DFT results

rev-vdW-DF2//r2SCAN+rVV10 run on bis(bis(trimethylsilyl)amido)germanium adsorbed on α-cristobalite SiO2(101) with 4.9 single silanols per nm², undissociated, 0.61 molecules/nm² (remark: the same calculation in r2SCAN+rVV10 missed its lab check) finished: adsorption energy, negative when adsorption is favourable = -0.77 eV